DFT results

According to PET-MAD-S 1.6 (machine-learned potential), CaF2-type cobalt disilicide (-1% uniaxial strain along [111]) has a softest optical mode frequency at q = 0 (negative if unstable) of 301.4 cm-1.

At the PBE+U level, Rb$_{2}$Fe$_{3}$SnF$_{12}$ [R$\bar{3}$m, no. 166] shows a max. atomic spin moment m$_{s}$ of 3.780 μB.

At the PBE level, TaNbC$_{2}$ [P$\bar{6}$, no. 174] (+2.25% uniaxial strain along [0001]) shows a density of states N(E) averaged over approximately E$_{F}$ ± 0.4 eV of 0.542 states/eV per atom, a total energy per atom referenced to zero strain of 5.851 meV per atom and a σ (uniaxial, tension positive) of 7.846 GPa.

According to MACE-MPA-0 (machine-learned potential), TiBiSc2O6 [No. 155] has a V/N of 13 A^3/atom.

According to r²SCAN, SnSi$_{4}$Ge$_{5}$ [I$\bar{4}$m2, no. 119] (+1% uniaxial strain along [001]) has a theoretical E$_{g}$ (direct) of 0.468 eV.

According to HSE03, La$_{3}$Ti$_{2}$N$_{3}$O$_{4}$ [Immm, no. 71] (on the lattice of La3Sn2N3O4) has a theoretical bandgap of 1.5 eV.

At the MACE-MPA-0+D3(BJ) (machine-learned potential) level, YSc3GaN5 [R3m] shows a V/N of 11 A^3/atom.

According to r²SCAN, Ti$_{2}$ZrCN$_{2}$ [P3m1, no. 156] (+1% uniaxial strain along [1-100]) has a density of states N(E) averaged over approximately E$_{F}$ ± 0.2 eV of 0.373 states/eV per atom, a total energy per atom referenced to zero strain of 1.378 meV per atom and a σ (uniaxial, tension positive) of 4.280 GPa.